{"compound": "Zn-V co-doped h-BN-like AlN (33.3% Zn, 16.7% V of cation sites), constrained to be planar", "system": "zero external stress, random alloy modelled by one Al24Zn16V8N48 SQS", "method": "LDA", "remark": "not checked against measurements", "relative energy with respect to the wurtzite phase [meV per formula unit]": 147.1}
{"compound": "zinc blende GaN with Zn on 12.5% of the cation sites and Mo on 4.17% of the cation sites", "system": "stress-free, one quasi-random Ga40Zn6Mo2N48 cell", "method": "HSE06 on r2SCAN+rVV10 geometries", "remark": "not checked against measurements", "relative energy with respect to the wurtzite phase [meV per formula unit]": 10.0}
{"compound": "Al0.83Sc0.17N:Y (2.08 cat%), layered hexagonal structure with the layers fixed flat", "system": "zero external stress, random alloy modelled by one Al39Sc8YN48 SQS", "method": "LDA", "remark": "not checked against measurements", "relative energy with respect to the wurtzite phase [meV per formula unit]": 101.1}
{"compound": "layered hexagonal (held flat) AlN with Mg on 4.17% of the cation sites and Si on 4.17% of the cation sites", "system": "stress-free, one quasi-random Al44Mg2Si2N48 cell", "method": "r²SCAN", "remark": "not checked against measurements", "relative energy with respect to the wurtzite phase [meV per formula unit]": 234.4}
{"compound": "Mg-Si co-doped h-BN-like GaN (16.7% Mg, 16.7% Si of cation sites), constrained to be planar", "system": "zero external stress, random alloy modelled by one Ga32Mg8Si8N48 SQS", "method": "r²SCAN", "remark": "not checked against measurements", "relative energy with respect to the wurtzite phase [meV per formula unit]": 433.0}
{"compound": "zinc blende Al0.67Sc0.33N with Zn on 12.5% of the cation sites and compensating vacancies on 4.17% of the N sites", "system": "stress-free, one quasi-random Al26Sc16Zn6N46 cell", "method": "HSE06 on r2SCAN+rVV10 geometries", "remark": "not checked against measurements", "relative energy with respect to the wurtzite phase [meV per formula unit]": 114.6}
{"compound": "AlN:B (4.17 cat%), layered hexagonal structure with the layers fixed flat", "system": "zero external stress, random alloy modelled by one Al46B2N48 SQS", "method": "r2SCAN+rVV10", "remark": "not checked against measurements", "relative energy with respect to the wurtzite phase [meV per formula unit]": 255.7}
{"compound": "Lu-substituted AlN in the rocksalt structure (Lu cation-site fraction 8.33%)", "system": "zero external stress, random alloy modelled by one Al44Lu4N48 SQS", "method": "HSE06 on r2SCAN+rVV10 geometries", "remark": "the same calculation in r2SCAN+rVV10 missed its lab check", "relative energy with respect to the wurtzite phase [meV per formula unit]": 305.6}
{"compound": "vacancy-compensated Hf-doped GaN in the layered hexagonal phase, kept flat, with 6.25% Hf and 2.08% vacancies per cation site", "system": "zero external stress, random alloy modelled by one Ga44Hf3N48 SQS", "method": "r2SCAN+rVV10", "remark": "not checked against measurements", "relative energy with respect to the wurtzite phase [meV per formula unit]": 381.3}
{"compound": "ZB GaN:Be (Be on 12.5% of cation sites, compensating V_N on 4.17% of N sites)", "system": "zero external stress, random alloy modelled by one Ga42Be6N46 SQS", "method": "r²SCAN", "remark": "not checked against measurements", "relative energy with respect to the wurtzite phase [meV per formula unit]": 37.5}
{"compound": "vacancy-compensated Ti-doped Al0.67Sc0.33N in the layered hexagonal phase, kept flat, with 6.25% Ti and 2.08% vacancies per cation site", "system": "zero external stress, random alloy modelled by one Al28Sc16Ti3N48 SQS", "method": "LDA", "remark": "not checked against measurements", "relative energy with respect to the wurtzite phase [meV per formula unit]": -0.7}
{"compound": "Mg-Zr co-doped h-BN-like GaN (16.7% Mg, 16.7% Zr of cation sites), constrained to be planar", "system": "zero external stress, random alloy modelled by one Ga32Mg8Zr8N48 SQS", "method": "HSE06 on r2SCAN+rVV10 geometries", "remark": "not checked against measurements", "relative energy with respect to the wurtzite phase [meV per formula unit]": 233.2}
{"compound": "Al-substituted Ga0.75Sc0.25N in the rocksalt structure (Al cation-site fraction 50%)", "system": "zero external stress, random alloy modelled by one Al24Sc12Ga12N48 SQS", "method": "r2SCAN+rVV10", "remark": "this method missed its lab check", "relative energy with respect to the wurtzite phase [meV per formula unit]": 279.6}
{"compound": "NaCl-type Al0.75Sc0.25N with Zr on 18.8% of cation sites, compensated by 6.25% cation-site vacancies", "system": "zero external stress, random alloy modelled by one Al24Sc12Zr9N48 SQS", "method": "PBEsol", "remark": "the same calculation in r2SCAN+rVV10 missed its lab check", "relative energy with respect to the wurtzite phase [meV per formula unit]": -41.1}
{"compound": "NaCl-type GaN with Hf on 12.5% of cation sites, compensated by 4.17% cation-site vacancies", "system": "zero external stress, random alloy modelled by one Ga40Hf6N48 SQS", "method": "HSE06 on r2SCAN+rVV10 geometries", "remark": "the same calculation in r2SCAN+rVV10 missed its lab check", "relative energy with respect to the wurtzite phase [meV per formula unit]": 635.2}
{"compound": "Sr-Ti co-doped h-BN-like GaN (8.33% Sr, 8.33% Ti of cation sites), constrained to be planar", "system": "zero external stress, random alloy modelled by one Ga40Sr4Ti4N48 SQS", "method": "r²SCAN", "remark": "not checked against measurements", "relative energy with respect to the wurtzite phase [meV per formula unit]": 402.4}